Task: estimate the r2SCAN+rVV10 result for pseudomorphic Co on Rh(110) (3 monolayers) (remark: the slab's magnetism may be an artefact; two layers have merged into one denser, buckled layer).
Answer: surface work function 4.82 eV, d<sub>min</sub> between first-ML atoms and substrate Rh 2.49 angstrom, Bader charge per atom in the first layer 0.22 e, absolute Hirshfeld spin moment per atom of the top layer 2.02 Bohr magnetons and d-band center of the top layer relative to the Fermi level -1.96 eV

Task: estimate the HSE06 hybrid DFT result for Ru incorporated on the Ta sublattice in B-tantalum pentoxide in C2/c, No. 15.
Answer: PL band width W(300 K) for electron capture by the 0 state 0.65 eV